DFT results

triclinic Sb₄Ta₂O₁₁ in P1̄, -1.5% biaxial strain parallel to (001) / r2SCANh / calculated Eg (direct): 3.650 eV
monoclinic Bi₃SbSe₂Te₄ in Pm, -1% biaxial strain parallel to (010) / GW (G0W0@r2SCAN) / calculated Eg (direct): 0.474 eV
rhombohedral ZnGaAsS in R3m, -1.6% biaxial strain parallel to (0001) / r2SCANh / calculated Eg (direct): 1.943 eV
triclinic C₅₂H₃₂N₆ in P1̄, under 0.5 GPa pressure / SCC-DFTB+LJ (tight binding) / calculated Eg (direct): 1.823 eV